Task: estimate the r2SCAN+rVV10 result for a surface Al atom (bonded to F and 3 N; 1.7 Å below the adsorbate-free surface's top heavy atom; one of 2 alike) beside reacted HBr (split into Br (on Al) and H (on F)) on F-covered AlN(0001) (3 F per 4 topmost Al) (coverage 1.00 × 10¹⁴ cm⁻²) (remark: the slab has an unscreened polarization field; other products may be lower).
Answer: bond length d(Al-F) 1.66 Å, min. Al-N bond distance 1.89 Å and Al-N bond length (max) 1.92 Å